Simulation summary

At the HSE06 on r²SCAN geometries level, the (0001) extrinsic stacking fault in hexagonal gallium phosphide in #186 (periodic images 54 Å apart) shows a calculated band gap without the fault of 2.179 eV.

At the r²SCAN level, the antiphase boundary on (110) in CdSe in F-43m (after sliding sideways from the ideal structure, repeated every 30 Å) (remark: not checked against measurements) shows a calculated band gap without the fault of 1.046 eV.

At the HSE06 on r²SCAN geometries level, the CTB on (111) in cubic aluminum arsenide in #216 (rotation twin, repeat distance 36 Å along the normal) (remark: not checked against measurements) shows a calculated band gap without the fault of 2.088 eV.

According to HSE06 on r²SCAN geometries, the cubic stacking inclusion, four layers thick, on (0001) in hexagonal indium arsenide in #186 (both interfaces combined, period 57 Å) (remark: not checked against measurements) has a calculated band gap without the fault of 0.395 eV.

According to HSE06 on r²SCAN geometries, the IDB* inversion domain boundary on (10-10) in hexagonal indium nitride in #186 (ε$_{∥}$ = −2% (biaxial, in-plane, tension positive), repeat distance 32 Å) (remark: not checked against measurements) has a calculated band gap without the fault of 0.716 eV.

At the HSE06 on r²SCAN geometries level, the (3,1) single Shockley-type stacking fault on (0001) in hexagonal silicon carbide in #186 (4H polytype, Zhdanov symbol read towards the Si-terminated face, fault-fault separation of 50 Å) shows a calculated band gap without the fault of 3.139 eV.

According to r²SCAN, the CTB on (111) in cubic cadmium telluride in #216 (rotation twin, in-plane biaxial strain of −2%, repeat distance 34 Å along the normal) (remark: not checked against measurements) has a calculated band gap without the fault of 1.162 eV.

According to HSE06 on r²SCAN geometries, the twin lamella with a thickness of 3d (d = interplanar spacing) on (111) in cubic silicon in #227 (both interfaces combined, period 57 Å) (remark: not checked against measurements) has a calculated band gap without the fault of 1.139 eV.

At the HSE06 on r²SCAN geometries level, the (0001) I2 intrinsic stacking fault in hexagonal indium phosphide in #186 (periodic images 48 Å apart) shows a calculated band gap without the fault of 1.416 eV.